Computed values

Compound; Case; Functional; Remark; Fragmentation energy at 0 K [eV]
gas-phase dissociation Zn(allyl)Me⁺ → ZnMe⁺ + allyl; -; ωB97M-V//ωB97X-D3(BJ); not checked against measurements; 1.87
gas-phase dissociation C2N2⁻ → CN⁻ + CN; parent molecule: cyanogen; ωB97M-V//ωB97X-D3(BJ); not checked against measurements; 2.56
loss of Cl⁻ from the loosely bound SnCl4(OH2)⁻ complex to give SnCl3(OH2) in the gas phase; -; ωB97M-V//ωB97X-D3(BJ); not checked against measurements; 2.37
gas-phase dissociation ZrCl4(NCMe)⁻ (in loosely held pieces) → ZrCl3(NCMe)⁻ + Cl; NCMe: acetonitrile; ωB97M-V//ωB97X-D3(BJ); not checked against measurements; 4.30
Rh(CO)2(NO)⁺ formation via neutral loss of CO from Rh(CO)3(NO)⁺ in the gas phase; -; ωB97M-V//ωB97X-D3(BJ); "not checked against measurements; far from the other functionals; the double hybrid and the other functionals disagree"; 1.45
bond cleavage in gaseous CrCl4⁻ yielding CrCl3⁻ and a neutral Cl atom; -; ωB97M-V//ωB97X-D3(BJ); "not checked against measurements; unsure, as CCSD(T) disagrees"; 2.74
dissociation of ZnClI⁻ into ZnCl and I⁻ in the gas phase; -; ωB97M-V//ωB97X-D3(BJ); not checked against measurements; 1.49
the gas-phase dissociation OsOF⁻ → OsO⁻ + F; -; ωB97M-V//ωB97X-D3(BJ); not checked against measurements; 6.05
dissociation of MoF4Cl2⁻ into MoF3Cl2 and F⁻ in the gas phase; -; ωB97M-V//ωB97X-D3(BJ); not checked against measurements; 4.47
the gas-phase dissociation GeMeCl⁻ → GeMe⁻ + Cl; -; ωB97M-V//ωB97X-D3(BJ); not checked against measurements; 4.43
the gas-phase dissociation InBr3(CO)⁺ → InBr2(CO)⁺ + Br; -; ωB97M-V//ωB97X-D3(BJ); not checked against measurements; 0.79
the gas-phase dissociation Ga(NMe2)2⁻ → Ga(NMe2) + NMe2⁻; -; ωB97M-V//ωB97X-D3(BJ); not checked against measurements; 2.17